With HSE06, we obtain for Bi1 Ca4 N2 Sb1 Zn2 [I4/mmm] (remark: doubtful: it includes the strain energy of another functional's geometry) an energy of mixing ΔE_mix (reference states: Ca2ZnNSb and Ca2ZnNBi, both in space group P4/mmm) of 0.961 meV per atom.